Computed values

When the (001) face of Ti₃MoC₃ (Cmcm) (10.7 Å slab) is calculated with DFT (PBEsol), the surface energy σ is 1.96 J m⁻².

We ran DFT (r2SCAN) on the (001) surface of TiNbSb (P4/nmm) (17.6 Å film) and found that its ⟨d_NN⟩ is 2.807 Å, its vertical distance between the film's topmost and bottommost nuclei is 15.78 Å and its shortest interatomic distance is 2.688 Å.

When Cu-site Li in Ag₅Cu (P-3m1) (1 of 4 replaced) is calculated with hybrid DFT (HSE06), the DOS within ~0.4 eV of E_F is 0.214 states/eV per atom.

We ran BEEF-vdW on the (010) face of LiPoO₂Br (P2₁/m) (8.2 Å slab) and found that its ionisation energy is 6.64 eV.

We ran WC on a neutral native Nb interstitial in Li₂BaNb₂O₇ (I4/mmm) (24-atom simulation cell, with respect to the elemental phases) (remark: doubtful: it includes the strain energy of another functional's geometry) and found that its E_f is -0.01 eV.

We ran hybrid DFT (HSE06) on Mg-site Cu (13-fold site) in Mg₆CoSn₂ (P-62m) (1 of 18 replaced) and found that its DOS within ~0.4 eV of E_F is 0.289 states/eV per atom.

When a neutral native La interstitial in LaTiO₃ (lanthanum titanium trioxide) (P-1) (cell size N_atoms = 30) is calculated with DFT (PBEsol), the DOS within ~0.4 eV of E_F is 0.372 states/eV per atom.

When the (010) face of RhBi₂ (P2₁/c) (13.6 Å slab) is calculated with WC, the electron work function is 4.24 eV.

When the (100) face of LaOsGe₃ (I4mm) (8.8 Å slab) is calculated with DFT (PBEsol), the electron work function is 4.27 eV.

When the (10-10) face of La₃PdSn₃Ge₂ (P-62m) (6.6 Å slab) is calculated with DFT (r2SCAN), the surface energy σ is 0.66 J m⁻².

When Li₃CdTi₄Al₄Ga₄ (Fmm2) is calculated with r2SCAN-L (remark: doubtful: it includes the strain energy of another functional's geometry), the formation enthalpy is -0.31 eV/atom.

When Sr2TiOsO6 (Fm-3m) is calculated with DFT (PBEsol), the DOS within ~0.4 eV of E_F is 0.424 states/eV per atom.

We ran MACE-MPA-0 (machine-learned potential) on V₃W₃Mo (P-1) and found that its Hill shear modulus is 94.30 GPa, its modulus of elasticity (Hill average) is 254.8 GPa, its ν (Hill average) is 0.351, its polycrystalline longitudinal sound velocity is 5.711 km/s, its isotropic aggregate V_S is 2.735 km/s and its elastic-constant Debye temperature T_D is 370.8 K.

When a nanosheet of Hf₃TiTe₈ (R-3m) (3-layer) is calculated with r2SCAN+D3(BJ), the electron work function is 4.94 eV.

When a neutral Se-site vacancy in Sr₄GeSeI₂ (P2/m) (32-atom simulation cell, with respect to the elemental phases) is calculated with r2SCAN+D3(BJ)-ATM, the E_f is 5.09 eV.

When P-site Te (next to 3 Nb and 3 Ta) in TaNbMoP₃ (P3m1) (1 of 12 replaced) is calculated with LAK, the DOS within ~0.4 eV of E_F is 0.366 states/eV per atom.